{"compound": "gaseous PtH(CH2CHCH2)2(CH3O)", "method": "ωB97X-D3(BJ)", "remark": "a species has a lower, rearranged form", "dipole moment μ [D]": 3.71}
{"compound": "bare Ru(101̄0) following fluorine adsorption, 17.4 × 10¹⁴ cm⁻² F added", "system": "lateral cell area of 0.92 nm²", "method": "r2SCAN+rVV10", "remark": "a rebuilt layer, which a real surface needn't reach; its electronic state is in doubt; r2SCAN+rVV10's magnetism here may be an artefact; this method missed its lab check on level shifts", "work function Φ [eV]": 7.41, "work function change upon surface modification [eV]": 2.55}
{"compound": "TiSi", "space_group": "Pnma", "system": "interstitial Au", "method": "RPBE on r2SCAN geometries", "remark": "not checked against measurements; it pushes an atom of Si off its site", "dissolution energy of Au, referenced to bulk Au [eV]": 4.05}
{"compound": "amorphous 5:1:6 indium-gallium-zinc oxide", "system": "Zn atom (bonded to 3 O; to 4 O without the defect; 3.95 Å from the defect) at interstitial H (charge -1; as a hydroxyl; nearest metals Zn at 2.6 Å, In at 2.7 Å, Ga at 2.8 Å, In at 2.9 Å and In at 2.9 Å)", "method": "r2SCAN meta-GGA", "remark": "such values missed their lab check; a learned potential made the glass; it may ionize in a larger cell; metals trap two of the electrons, and in HSE06 such forms are almost never as stable as charge +1", "⁶⁷Zn quadrupolar coupling constant C_Q [MHz]": 18.6, "electric field gradient asymmetry parameter": 0.79}
{"compound": "gaseous NbBr4", "system": "name: niobium tetrabromide", "method": "binary-encounter-Bethe (BEB) theory on G0W0 levels//ωB97X-D3(BJ)", "remark": "not checked against measurements", "peak total electron-impact ionisation cross-section [Å²]": 21.7, "electron ionization (EI) cross-section peak energy [eV]": 62}
{"compound": "low quartz (silica)", "system": "Re on the Si site, net charge +1, spin quantum number 1, approx. C2 local symmetry", "method": "HSE06 hybrid DFT", "spin population summed over all O atoms [electrons]": 0.61, "spin population summed over all Re atoms [electrons]": 1.36, "spin population summed over all Si atoms [electrons]": 0.03}
{"compound": "hydroxylated monoclinic HfO₂(1̄11) with terminal and bridging OH densities of 2.3 and 2.3 nm⁻² respectively", "system": "band of the Hf-O stretch of OH bonded to Hf (one mode per cell) at the reacting site before the step O-H* + Si(nPr)Cl3 → O-Si(nPr)Cl2* + HCl, lateral cell size 1.3 nm²", "method": "rev-vdW-DF2", "remark": "such values missed their lab check in r2SCAN+rVV10; less sure, as it couples to atoms that were held", "harmonic frequency [1/cm]": 517}
{"compound": "MoCl₅-then-SiH₃Cl thermal ALD of MoSi₂ on Mo/Si-terminated tetragonal MoSi₂ (110)", "system": "doses: 10 Pa for 2 s then 100 Pa for 10 s, with 5 s purges", "method": "a mean-field microkinetic model on optB88-vdW//rev-vdW-DF2 (worse than guessing on published processes)", "remark": "this model missed its lab check; some by-products' volatility is assumed; no growth of MoSi2; that may be false, as this functional puts deposition too far uphill; the amount may depend on the film's assumed reach", "net Mo growth per cycle at 100 °C [atoms/nm²]": 0.00, "net Si growth per cycle at 100 °C [atoms/nm²]": 0.00, "net Mo growth per cycle at 200 °C [atoms/nm²]": 0.00, "net Si growth per cycle at 200 °C [atoms/nm²]": 0.00, "net Mo growth per cycle at 300 °C [atoms/nm²]": 0.15, "net Si growth per cycle at 300 °C [atoms/nm²]": 0.30}